Calculated properties

| crystal | system | method | remark | energy change relative to the clean slab per surface charge pair added, with HF uptake and H2O release (negative if favourable) [eV] |
|---|---|---|---|---|
| free-standing (101) slab of polar orthorhombic (Pca21) Hf0.5Zr0.5O2 with 8 cation layers | spontaneous polarization along c, Hf and Zr on alternating atomic planes, 2 F⁻ per 37 Å² added at the positive surface with an equal number of O exchanged for F at the negative one | LDA on r2SCAN+rVV10 geometries | not checked against measurements; includes the effect of the field from its faces' net charge; the bare film is only metastable; it may have no barrier to the lower form; only metastable | -2.806 |